Calculated properties

compound  symmetry  case  method  remark  300 K lattice thermal conductivity k⊥c [W m⁻¹ K⁻¹]  lattice contribution to the thermal conductivity in the c direction at room temperature [W m⁻¹ K⁻¹]
4H-SiC  P63mc  O on C's site, 4H polytype, hexagonal (h) C site, neutral, O relaxed off the site, 1e20 defects/cm³  HSE06 (partly with r²SCAN force constants) + T-matrix and Boltzmann transport  the same calculation in r2SCAN missed its lab check; from a small supercell, whose images affect the defect strongly  164  155